Formula & Symmetry & Case & Theory & Result \\
\hline
MoPt & Pmma & - & PBE & density of states within about 0.2 eV of the Fermi energy 0.751 states/eV per atom; mean Fermi speed 3.656 10⁵ m/s \\
B2 LuAu & Pm$\bar{3}$m, No. 221 & biaxially strained by +3% in the (001) plane & PBE & density of states within about 0.2 eV of the Fermi energy 0.485 states/eV per atom; mean Fermi speed 6.999 10⁵ m/s; free-carrier plasma energy averaged over all directions 5.805 eV; ħω_p,ab 5.892 eV; free-carrier plasma energy in the c direction 5.628 eV; ρ$_{0λ}$ averaged over transport directions 11.68 10⁻¹⁶ Ω m² \\